Calculated properties

[DFT (PBE)] YCI, freestanding sheet, uniaxially strained by +3% along a shortest lattice vector: vacuum work function = 4.37 eV
[DFT (PBE)] GeSb2Se4, freestanding sheet (remark: doubtful): vacuum work function = 4.83 eV
[DFT (PBE)] WS2, sheet: vacuum work function = 5.67 eV
[WC] WTe2, sheet, +1% uniaxial strain in its plane, at right angles to a shortest lattice vector: vacuum work function = 4.43 eV
[MS2] TaWS2Se2, freestanding sheet (remark: doubtful): vacuum work function = 5.47 eV
[DFT (PBE)] TiSnSSe3, sheet, -2% uniaxial strain along a shortest lattice vector (remark: doubtful): vacuum work function = 5.53 eV
[DFT (PBE)] chromium ditelluride, freestanding sheet, uniaxially strained by -0.8% along a shortest lattice vector: vacuum work function = 5.02 eV
[DFT (PBEsol)] Pd5AlI2, freestanding sheet: vacuum work function = 4.31 eV